Zr4InN3 (P63/mmc), neutral N-site vacancy (site 1 of 2), 48-atom cell, μi = μi(pure element) by BEEF-vdW (remark: doubtful: it includes the strain energy of another functional's geometry) → ΔEf 3.27 eV